Calculated properties

r2SCAN ΔSCF on r2SCAN+rVV10 geometries gives an O atom (bonded to C; O-C 1.14 Å; one of 3 alike) of intact adsorbed Mo(CO)6 on Pd(111) (clean surface) (coverage 0.95 per nm²) (remark: not checked against measurements; at best metastable, as a reacted form is lower) an initial-state part of the O 1s shift (relative to O bonded to C in gaseous hexacarbonylmolybdenum, after adding the adsorbate-free surface's work function) of 0.05 eV.
r2SCAN predicts that an O atom (bonded to 2 In, 1 Ga and 1 Zn; 2.82 Å from the defect) at an O vacancy (charge 0; the missing O was bonded to 3 In; nearest metals In at 1.9 Å, In at 2.0 Å, In at 2.6 Å, Ga at 2.7 Å and Ga at 3.2 Å) in non-crystalline In–Ga–Zn oxide with [In]:[Ga]:[Zn] = 2:1:3 (remark: not checked against measurements; a learned potential made the glass; with the core hole its sign may differ) has an initial-state O 1s binding-energy shift (relative to its element's mean in the defect-free film) of -0.10 eV and an initial-state O 1s binding-energy shift (relative to the same atom without the defect) of 0.14 eV.
rev-vdW-DF2 gives the Cl monomer on monolayer MoTe2 (remark: not checked against measurements) an adsorption energy from the free atom (negative if bound) of -1.491 eV.
HSE06 (partly with r2SCAN force constants) + T-matrix and Boltzmann transport predicts that a N interstitial defect in monoclinic Ga2O3 (neutral, 1 unpaired electron, 1e20 defects/cm³, averaged over directions) (remark: the same calculation in r2SCAN missed its lab check; leaves out scattering by the defect's spin or reorientation; probably a little high, from the phonon mesh) has a reduction of the lattice thermal conductivity at 300 K of 10 % and an added thermal resistivity at 300 K of 7.1 m K/kW.
RPBE gives Mg at the Σ5 (210)[001] symmetric tilt grain boundary in bcc W (one solute atom per 0.90 nm²) (remark: only its sign in r2SCAN was checked against measurements) a Rice-Wang change in the work of separation per solute atom (negative if embrittling) (solute left where the cleavage finds it) of -0.65 eV.
binary-encounter-Bethe (BEB) theory on G0W0 levels//ωB97X-D3(BJ) gives gaseous ZnMe(hmds) (name: (bis(trimethylsilyl)amido)(methyl)zinc) (remark: not checked against measurements) an electron-impact ionization rate coefficient (Maxwellian electrons, kT = 2 eV) of 8.2e-16 m³/s, an electron-impact ionization rate coefficient (Maxwellian electrons, kT = 3 eV) of 6.8e-15 m³/s, an electron-impact ionization rate coefficient (Maxwellian electrons, kT = 5 eV) of 4.6e-14 m³/s and an electron-impact ionization rate coefficient (Maxwellian electrons, kT = 10 eV) of 2.4e-13 m³/s.
G0W0@ωB97X-D3(BJ)//ωB97X-D3(BJ) gives gaseous SnH2(NMe2)2 (name: bis(dimethylamido)dihydridotin) (remark: not checked against measurements) a binding energy of occupied level 8 (counted from the highest, with levels of like energy grouped) of 14.5 eV, a binding energy of occupied level 9 (counted from the highest, with levels of like energy grouped) of 15.0 eV, a binding energy of occupied level 10 (counted from the highest, with levels of like energy grouped) of 15.3 eV, a binding energy of occupied level 11 (counted from the highest, with levels of like energy grouped) of 15.6 eV, a binding energy of occupied level 12 (counted from the highest, with levels of like energy grouped) of 17.1 eV and a binding energy of occupied level 13 (counted from the highest, with levels of like energy grouped) of 19.8 eV.
harmonic transition-state theory on rev-vdW-DF2 predicts that the reaction AlI3* → AlI2* + I* on Al-terminated γ-TiAl(110) precovered with 17.5 Al per nm² (1.37 nm² cell) (remark: this method missed its lab check on clean surfaces' barriers; may be too fast, as any rise to the separated fragments isn't counted) has a log10 of the forward rate constant in s⁻¹ (200 °C) of 10.6, a log10 of the forward rate constant in s⁻¹ (300 °C) of 10.9, a log10 of the forward rate constant in s⁻¹ (400 °C) of 11.2 and a log10 of the reaction probability per collision from the gas (300 °C) of 0.0.
DD-r2SCAN gives a Si vacancy neighboring a substitutional vanadium impurity at the Si site in 4H-SiC (No. 186) (in its lowest form at each charge) (remark: the spin is unsure; not checked against measurements) a lowest principal value of the elastic dipole (positive if it expands the crystal) (charge -2, Fermi level at the valence band top) of 4.6 eV, a middle principal value of the elastic dipole (positive if it expands the crystal) (charge -2, Fermi level at the valence band top) of 6.5 eV and a highest principal value of the elastic dipole (positive if it expands the crystal) (charge -2, Fermi level at the valence band top) of 10.2 eV.
RPBE on rescaled r2SCAN geometries gives the V_N–S complex in hexagonal TaN (No. 187) (S next to 6 Ta and 8 N, including the vacancy's formation, S taken from S2 gas, removed N referred to the pure element) (remark: not checked against measurements) a solution energy (without zero-point energy) of 1.99 eV and a solution energy (with zero-point energy from r2SCAN) of 2.06 eV.
r2SCAN on HSE06 geometries gives a substitutional W impurity at the Hf site neighboring a substitutional Mg impurity at the Hf site in monoclinic HfO2 (charge -2, spin 1, about C1 symmetry, nucleus: Hf with 7 O at 2.06 to 2.25 Å, 3.41 Å from the atom with the most spin) a net spin on the atom (in its Voronoi cell) of 0.006 electrons.
PBEsol on r2SCAN+rVV10 geometries predicts that a freestanding (011)-oriented ZrO2 thin film 10 cation layers thick, cut from the ferroelectric orthorhombic Pca2_1 phase (polar axis c, bare) (remark: not checked against measurements; includes the effect of the field from its faces' net charge; it may have no barrier to the lower form; only metastable) has an excess energy per surface area (mean of both faces, relative to the crystal) of 1.751 J/m² and an energy relative to the bulk monoclinic (P21/c) phase of 465.9 meV per cation.
r2SCAN gives a substitutional W impurity at the Hf site in cubic HfC (No. 225) (rich limits set by the pure elements or spontaneous vacancies, ignoring other compounds) (remark: not checked against measurements) a solution energy (Hf-rich, W from bulk W) of 1.22 eV and a solution energy (C-rich, W from bulk W) of -0.22 eV.
transition-state theory on r2SCAN+rVV10 predicts that the reaction Y-O + H2 → Y-H + H-O of one molecule with one Y-O bond in amorphous Y2O3 (at one 2.28 Å bond picked for a low product, with the attacked Y bonded to 6 O, and the leaving O to 4 Y at angles of 89°, 100° and 134° to the bond) (remark: not checked against measurements; a learned potential made the glass; other bonds change too; the search is unsure in glasses with a metal; the attacked bond doesn't fully break; no tunnelling or back reaction) has a log10 of the rate constant in s⁻¹ (once the molecule is beside the bond, 400 °C) of 10.6, a log10 of the rate per bond in s⁻¹ (in equilibrium with the gas at 1 bar, 400 °C) of 2.0, a log10 of the rate constant in s⁻¹ (once the molecule is beside the bond, 900 °C) of 11.4 and a log10 of the rate per bond in s⁻¹ (in equilibrium with the gas at 1 bar, 900 °C) of 3.9.
r2SCAN-D4/SMD//B3LYP-D4 predicts that the aqueous cleavage of the Si-Sn bond of SiH2(OH)-SnH3 (a cluster model of SiGeSn) by F⁻ (3 further explicit waters, etchant at 1 mol/L, associative path) (remark: this method missed its lab check; the change with temperature is unreliable; rough, as its top isn't a saddle) has a log10 of the Eyring rate per bond in s⁻¹ (80 °C, 1 mol/L of etchant) of 6.3.
r2SCAN+rVV10 gives the band of the wag of SH2 bonded to Zn (mixed with the rock of SH2 bonded to Zn; the lower in wavenumber of 2 such; one mode per cell) at the reacting site after the step S-H* + SiMe3(NMe2) → S-SiMe3* + HNMe2 on (110) face of zinc-blende ZnS covered with one H2S per outermost zinc atom, with one in three molecules dissociated into SH and H (1.2 nm² cell) (remark: the product may have lower forms) a harmonic wavenumber of 497 cm-1 and a harmonic wavenumber with D in place of H of 360 cm-1.
r2SCAN ΔSCF on r2SCAN+rVV10 geometries gives an O atom (bonded to 6 Ti of the surface) of reacted Mo(CO)6 (split into C4MoO4 (on Ti), C (on Ti), O (on Ti) and CO (on Ti)) on Ti(0001) (clean surface) (coverage 0.84 per nm²) (remark: its lab check passed, but had no case like this; other products may be lower) a core-level O 1s binding energy (from the Fermi level, calibrated to one measured line) of 531.83 eV.
r2SCAN ΔSCF predicts that the metal atom (of those within 4 Å) whose 1s level changes most at an O vacancy (charge +2) in non-crystalline In–Ga–Zn oxide with [In]:[Ga]:[Zn] = 1:2:1 (remark: not checked against measurements; a learned potential made the glass; without the cell's charged background, about 0.2 eV higher per unit of positive charge; some sites include a lasting rearrangement of the glass) has a core-level Zn 2p binding-energy shift (relative to its element's mean in the defect-free film, mean over 12 sites where that is Zn) of 0.69 eV, a core-level Zn 2p binding-energy shift (relative to its element's mean in the defect-free film, lowest of 12 sites where that is Zn) of -0.25 eV, a core-level Zn 2p binding-energy shift (relative to its element's mean in the defect-free film, highest of 12 sites where that is Zn) of 1.10 eV, a core-level Zn 2p binding-energy shift (relative to its element's mean in the defect-free film, mean over the 6 sites where it's bonded to 3 O) of 0.83 eV and a core-level Zn 2p binding-energy shift (relative to its element's mean in the defect-free film, mean over the 6 sites where it's bonded to 4 O) of 0.55 eV.
r2SCAN gives a Ga atom (bonded to 4 O; 2.81 Å from the defect) at interstitial H (charge -1; as H on metal; nearest metals Zn at 1.6 Å, Zn at 1.7 Å, Ga at 2.8 Å, Ga at 3.3 Å and Zn at 3.4 Å) in amorphous Ga-Zn mixed oxide with a molar Ga-to-Zn ratio of 1:1 (remark: such values missed their lab check; a learned potential made the glass; usually not the lowest form at this charge; includes a lasting rearrangement of the glass) a quadrupole coupling C_Q of ⁷¹Ga of -10.9 MHz and a field-gradient asymmetry η of 0.37.
LAK on r2SCAN geometries predicts that an O atom (neighbours Ga at 1.85 Å (which has 2 O), Zn at 2.00 Å (4 O), In at 2.20 Å (6 O), In at 2.36 Å (6 O); 3.06 Å from the defect) at an O vacancy holding one H (charge 0; as H on metal; the missing O was bonded to 2 In and 1 Ga; nearest metals Ga at 1.7 Å, In at 2.0 Å, In at 2.4 Å, Ga at 3.3 Å and Zn at 3.4 Å) in InGaZnO4 quenched into the amorphous state at 3 K ps⁻¹ (remark: not checked against measurements; a learned potential made the glass; it may ionize in a larger cell; this form is never the stable one in HSE06) has an isotropic ¹⁷O hyperfine coupling of -50.0 MHz, a principal ¹⁷O hyperfine value (smallest in size) of -40.5 MHz, a principal ¹⁷O hyperfine value (middle in size) of -40.8 MHz and a principal ¹⁷O hyperfine value (largest in size) of -68.8 MHz.
HSE06 predicts that C on N's site next to P on Si's site in Si2N2O (Cmc21) (charge -1, spin 1/2, about C1 symmetry, nucleus: P with 1 C at 1.71 Å, 1 O at 1.74 Å and 2 N at 1.74 to 1.86 Å, part of the defect and with the most spin) (remark: this charge is never the stable one) has a net spin on the atom (in its Voronoi cell) of 0.454 electrons, a net s spin on the atom (in its PAW sphere) of 0.141 electrons, a net p spin on the atom (in its PAW sphere) of 0.166 electrons and a net d spin on the atom (in its PAW sphere) of 0.025 electrons.
HSE06-D3//r2SCAN+rVV10 predicts that acetylacetone (enol) adsorbed on GaN(0001), with three F for every four top Ga atoms (coverage 0.95 per nm², intact) (remark: not checked against measurements; the slab has an unscreened polarization field; a bond of the surface opens) has an adsorption energy (negative if bound) of -2.93 eV.
r2SCAN gives the recoil ejection of Ge from the surface of dimerized Si0.5Ge0.5(100) (2×1) with one H adsorbed on every dimer atom (kick along the outward normal to the Ge atom, which has 3 Ge-Ge and 1 Ge-Si bonds to the surface and lies 2.66 Å below the highest atom, 1.22 nm² cell at 0 K) (remark: Bader's method divides the host's own bonds unreliably) a Bader charge of the kicked Ge (before the kick) of -0.13 e, a mean Bader charge of the Ge bonded to it (before the kick) of -0.03 e and a mean Bader charge of the Si bonded to it (before the kick) of 0.81 e.
r2SCAN predicts that a substitutional Pd impurity at the Al site in MgAl2O4 spinel (remark: the spin is unsure) has a local moment on the Pd atom (charge -1, in its PAW sphere) of 1.31 μB and a local moment on the Pd atom (charge -2, in its PAW sphere) of 0.76 μB.
HSE06 on r2SCAN geometries predicts that an O atom (bonded to 1 In and 3 Zn at 1.96 to 2.16 Å) in non-crystalline In–Ga–Zn oxide with [In]:[Ga]:[Zn] = 5:1:6 (defect-free, quenched sample 7) (remark: such values missed their lab check; a learned potential made the glass) has a quadrupole coupling C_Q of ¹⁷O of -2.50 MHz.
r2SCAN gives an ordered alloy formed by replacing 1 out of every 16 Cu atoms with Ag in Cu (No. 225) (neutral Cu15Ag cell of symmetry Im-3m) a mean lattice constant a (of the host's cell) of 3.614 Å.
HSE06 on r2SCAN geometries gives an O atom (bonded to 4 In at 2.18 to 2.28 Å) in In2O3 in the amorphous phase (defect-free, quenched sample 7) (remark: such values missed their lab check; a learned potential made the glass) a quadrupole coupling C_Q of ¹⁷O of 2.22 MHz.
r2SCAN with half a core hole predicts that an O atom (neighbours Zn at 1.91 Å (which has 4 O), In at 2.09 Å (5 O), In at 2.11 Å (5 O); 2.46 Å from the defect) at an O vacancy (charge 0; the missing O was bonded to 2 In and 1 Ga; nearest metals Ga at 1.5 Å, In at 1.7 Å, In at 2.5 Å, Ga at 2.8 Å and Zn at 3.1 Å) in amorphous In-Ga-Zn oxide (In:Ga:Zn = 2:3:1) (remark: such values missed their lab check; a learned potential made the glass) has a shift of the onset of the O K-edge absorption (relative to the same atom without the defect) of 0.01 eV and a shift of the centroid of the O K-edge absorption (relative to the same atom without the defect) of -0.31 eV.
r2SCAN+rVV10 predicts that one H2 molecule on free-standing monolayer 1H-MoSe2 with one Se vacancy in the upper face (dissociated and chemisorbed) (remark: one such state, which may not be the lowest) has a height of its centre of mass above the sheet's mid-plane of 0.57 Å, a lateral distance of its centre of mass from the defect's centre of 0.80 Å, a Bader charge of the molecule's atoms together of -0.73 e, a shortest distance from the molecule's H to the sheet's Mo of 1.86 Å, a H-H distance between the molecule's formerly bonded atoms of 2.172 Å and a largest displacement of an atom of the sheet of 0.11 Å.
r2SCAN+rVV10 gives polar orthorhombic (Pca21) Hf0.5Zr0.5O2 with Al on 9.38% of the cation sites and V on 9.38% of the cation sites (stress-free, one quasi-random Hf13Zr13Al3V3O64 cell, single domain, axis 1 the long one and 3 along the polarization as counted from fluorite) a clamped-ion elastic constant C33 of 446 GPa.
r2SCAN+rVV10 predicts that the removal of one surface atom as NH3(g) on AlN(0001), with OH on three in four of the top Al atoms and H2O on the rest, after adsorbing 2.0 HCl per nm² (1.00 nm² cell) (remark: not checked against measurements; a rebuilt layer, which a real surface needn't reach; an upper bound; the polar slab has an unscreened field; the starting surface has a lower form) has a removal energy (at the easiest site found, with any ligands taken from the surface) of 3.18 eV.
r2SCAN gives an excess Ti atom in non-crystalline LaAlO3 (charge +4, mean over cells' lowest sites) (remark: this method missed its lab check; a learned potential made the glass) a distance from Ti to its nearest atom of 1.81 Å.